First-principles data

Within r²SCAN, Si2C3 in C2/m (+1% uniaxial strain along [100]) is found to have a calculated smallest direct gap of 1.865 eV.
ordered Ga₀.₅Al₀.₅Se in P-6m2 was studied in LDA, where its calculated smallest direct gap equals 1.257 eV.
In₇GaSe₄S₄ in P3m1 was studied in B1WC, where its calculated smallest direct gap equals 1.324 eV.
C6H9N5Pd in P-1 was studied in LDA, where its calculated smallest direct gap equals 3.010 eV.